* m-ZrO2, silicon incorporated on the zirconium sublattice complexed with carbon incorporated on the oxygen sublattice, charge +3, spin 1/2, on the O site with 3 Zr at a mean 2.09 Å, about C1 symmetry, nucleus: Zr with 7 O at 2.05 to 2.46 Å, 3.21 Å from the atom with the most spin: DD-PBE0 on HSE06 geometries (remark: the isotropic part is numerically unsure by about 3 MHz; the isotropic part lacks core polarization) isotropic hyperfine parameter a for zirconium-91 -26.2 MHz